DFT results

Within r²SCAN, an O atom (bonded to 1 In and 2 Ga; 3.91 Å from the defect) at an O vacancy (charge +2; the missing O was bonded to 2 In, 1 Ga and 1 Zn; nearest metals Ga at 2.0 Å, In at 2.1 Å, Zn at 2.2 Å, In at 2.2 Å and In at 3.4 Å) in amorphous In-Ga-Zn oxide (In:Ga:Zn = 3:2:1) (remark: not checked against measurements; a learned potential made the glass; without the cell's charged background, about 0.2 eV higher per unit of positive charge; with the core hole its sign may differ) is found to have an initial-state contribution to the O 1s binding energy shift from the average over O atoms in the defect-free film of -0.15 eV and a defect-induced initial-state shift in the O 1s binding energy of the same atom of 0.03 eV. A surface O atom (bonded to Hf, and to Ta of the adsorbate; 0.1 Å below the adsorbate-free surface's top heavy atom) beside the adsorbed product of the step O-H* + TaCl5 → O-TaCl4* + HCl on amorphous HfO<sub>2</sub> with a surface OH density of 6.7 nm⁻² (coverage 0.84 per nm²) was studied in r2SCAN on r2SCAN+rVV10 geometries (remark: one small patch, and a learned potential made the glass; the product may have lower forms), where its ground-state Bader charge of O equals -1.09 e and its Bader charge on O in the core-hole state, including the charge of the hole equals -0.69 e. A free-standing 0.46 nm diameter [110] nanowire of Pt2Si [I4/mmm] (6 atoms per repeat, as Pt4Si2, 300 K, current along the wire) was studied in RPBE on rescaled r2SCAN geometries (remark: not checked against measurements; partly reconstructed from the ideal cut), where its ballistic conductance G<sub>b</sub> equals 2.02 G₀, its area-specific ballistic conductance G<sub>bal</sub>/A equals 0.920 ×10¹⁵ S/m², its per-area ballistic conductance ratio (G/A)/(G/A)_bulk equals 1.73 and its ratio of electrical conductivity to that of the bulk for a common constant relaxation time equals 2.07. The V<sub>Hf</sub>–P<sub>Si</sub> center in HfO<sub>4</sub>Si [No. 141] (charge -1, atom: O with 1 O at 1.49 Å and 1 Si at 1.70 Å, 1.9 Å from the defect) was studied in r2SCAN ΔSCF (remark: such values missed their lab check), where its initial-state O 1s binding-energy shift with respect to the pristine crystal equals 1.76 eV. An In atom (neighbours O at 2.08, 2.12, 2.14, 2.15 and 2.22 Å; nearest metal Zn at 3.27 Å; 2.44 Å from the defect) at an O vacancy (charge +2; the missing O was bonded to 3 In; nearest metals In at 2.4 Å, In at 2.5 Å, In at 3.0 Å, Zn at 3.1 Å and In at 3.2 Å) in amorphous mixed oxide of indium, gallium and zinc in the atomic proportions 3:1:1 was studied in r²SCAN (remark: such values missed their lab check, which had only other elements; a learned potential made the glass), where its ¹¹⁵In C_Q equals 269 MHz and its asymmetry η<sub>Q</sub> of the quadrupole coupling tensor equals 0.62. Within HSE, Mg on C's site next to interstitial H in C [Fd-3m] (net spin 2 μB at charge +1 and 1 μB at charge 0) is found to have a charge-state transition level (+/0) referenced to the VBM of 1.18 eV and a charge-state transition level (+/0) under the CBM of 4.12 eV. Within PBEsol on HSE06 geometries, the Be<sub>Si</sub>–Be<sub>Si</sub> center in 4H-CSi [No. 186] (4H polytype, charge -1, spin 1/2, on the hexagonal site of Si and the hexagonal site of Si, about C1 symmetry, nucleus: Si with 4 C at 1.86 to 1.90 Å, 1.86 Å from the atom with the most spin) is found to have a site spin magnetisation (Voronoi-cell integration) of 0.008 electrons. An In atom (bonded to 5 O at 2.06 to 2.25 Å) in amorphous indium-gallium oxide (2:1 In:Ga) (defect-free, quenched sample 6) was studied in HSE06 on r2SCAN geometries (remark: such values missed their lab check, which had only other elements; a learned potential made the glass), where its ¹¹⁵In C_Q equals 185 MHz. Within optB88-vdW//rev-vdW-DF2, the dissociation of adsorbed AlH<sub>2</sub>(Me-amd) into adsorbed AlH<sub>2</sub> and adsorbed Me-amd on Cu(111) (Me-amd: N,N'-dimethylacetamidinate) (remark: this method puts whole depositions too far uphill) is found to have a ΔE of reaction with adsorbates at infinite separation of 0.63 eV. An O atom (bonded to 3 In and 1 Zn; 3.31 Å from the defect) at an O vacancy with one H 3.4 Å away (charge -1; as H on metal; the missing O was bonded to 3 In and 1 Zn; the metals nearest to the vacant site are Zn at 1.6 Å, In at 1.9 Å, In at 1.9 Å, In at 2.8 Å and In at 3.4 Å) in amorphous indium-zinc oxide (1:1 In:Zn) was studied in HSE06 on r2SCAN geometries (remark: such values missed their lab check; a learned potential made the glass; it may ionize in a larger cell; metals trap two of the electrons, and in HSE06 such forms are almost never as stable as charge +1; the sign means little, as η is near 1), where its ¹⁷O quadrupolar coupling constant C_Q equals -2.46 MHz. Ru(C2H5)Cp(CO)2 adsorbed on Ru(10-15) precovered with 8.9 O per nm² (1.69 nm² cell) was studied in r2SCAN+rVV10//rev-vdW-DF2 (remark: the same calculation in rev-vdW-DF2 missed its lab check on clean surfaces; the layer rearranges into a higher form than its reference, and a lower one may exist; the layer has a lower arrangement that the search missed; the search may have missed a lower arrangement of the layer; it binds differently on the clean surface), where its shift in adsorption energy vs. the clean surface (positive if weaker) equals 1.89 eV. the aqueous cleavage of the Si-O bond of SiF3-OSiH3 (a cluster model of SiO2) by water (helped by H2PO4⁻) (3 further explicit waters, etchant at 1 mol/L, associative path) was studied in PBE0-D3(BJ)/SMD//B3LYP-D4 (remark: this method missed its lab check), where its Gibbs free energy of the product complex relative to the separated reactants at 25 °C equals -5.2 kJ mol⁻¹. The Hf<sub>Ga</sub> defect in AsGa (in its lowest form at each charge) was studied in DD-r2SCAN, where its principal value of the isotropic elastic dipole tensor, P, for q = +1 and E<sub>F</sub> = E<sub>VBM</sub> (positive = expansive) equals 6.3 eV. Within r²SCAN, interstitial H (H<sub>i</sub>) diffusion in B<sub>2</sub>Hf [No. 191] (at the highest saddle for diffusion within the (001) plane, H next to 2 B) is found to have an energy ħω of the lower of the two H modes transverse to the diffusion path (frozen lattice) of 202 meV and an upper local-mode energy ħω_⊥ of hydrogen transverse to the path (frozen host) of 256 meV. Within HSE06-D3//r2SCAN+rVV10, SiH<sub>2</sub>I<sub>2</sub> on Ge(100)-(2×1) where every dimer carries one OH on one atom and one H on the other, the OH always on the same side of the row (coverage 0.78 per nm², reacted: split into SiO2H3I (with H2O2 from the surface, unbound), H (on Ge) and I (on Ge), 1 Si-H and 1 I-Si bonds opened) (remark: not checked against measurements; other products may be lower) is found to have an E<sub>ads</sub> for reactive adsorption from the gas phase (negative if exothermic) of -2.99 eV. A suspended (112)-oriented film, 1.09 nm in thickness, of NbP [No. 109] (10 atomic layers, unlike faces with the top one Nb-terminated, with 3.4 H atoms/nm² adsorbed in an ordered layer on the top face, 300 K, current along [11-1]) was studied in RPBE on rescaled r2SCAN geometries (remark: not checked against measurements; functionals differ widely on its moments), where its ballistic conductance per width G/W at -0.2 eV relative to the Fermi level equals 1.94 G₀/nm, its ballistic conductance per width G/W at -0.1 eV relative to the Fermi level equals 1.79 G₀/nm, its ballistic conductance per width G/W at +0.1 eV relative to the Fermi level equals 2.97 G₀/nm and its ballistic conductance per width G/W at +0.2 eV relative to the Fermi level equals 2.77 G₀/nm.